DFT results

1. Ba2 S2 Se2 Zr1 (space group I4/mmm, No. 139): HSE computed band gap 1.15 eV